First-principles data

We ran r2SCAN+rVV10 on the barium europium bromide Ba3EuBr8 in I4/mmm and found that its theoretical least direct gap is 1.53 eV.
When barium hexagallate in P63mc is calculated with r2SCAN, the theoretical least direct gap is 3.00 eV.
We ran HSE06 on zinc hydroxide in P212121 and found that its theoretical least direct gap is 4.99 eV and its theoretical band gap with spin-orbit coupling is 4.99 eV.
We ran HSE06 on CsCmW2O8 in C2/c and found that its theoretical least direct gap is 5.05 eV and its theoretical band gap with spin-orbit coupling is 4.40 eV.
When Te2Se in Pnnm is calculated with HSE06, the theoretical least direct gap is 0.61 eV, the theoretical band gap with spin-orbit coupling is 0.36 eV and the theoretical least direct gap with spin-orbit coupling is 0.36 eV.
We ran HSE06 on Nb2KPS10 in Pca21 and found that its theoretical least direct gap is 2.39 eV and its theoretical band gap with spin-orbit coupling is 2.38 eV.
When Cu2Ca3O4F2 in I4/mmm is calculated with HSE06, the theoretical least direct gap is 3.73 eV.
We ran HSE06 on CuCm2(SO4)2(TeO3)2 in P-1 and found that its theoretical least direct gap is 4.36 eV and its theoretical band gap with spin-orbit coupling is 4.34 eV.